First-principles data

formula  theory  remark  migration barrier in the easiest direction minus the bulk's, plus the segregation energy [eV]
diffusion of the pair of substitutional Ta and a vacancy on Si sites along the (114)[1-10] symmetric tilt grain boundary in C11b MoSi2  PBEsol  not checked against measurements; may depend on the cell's width; may be too low, as the bulk's cell is small  -2.39